DFT results

Ga2OSe2 [P-3m1, no. 164] by r2SCAN+rVV10 => average electron effective mass 0.18 m₀
Ni2ThP2 [I4/mmm, no. 139] by r2SCAN => mass density 8.85 g/cm3, ΔE vs. competing phases 74 meV per atom, cohesive energy 5.45 eV per atom, electronic DOS g(E_F) 0.55 per eV per atom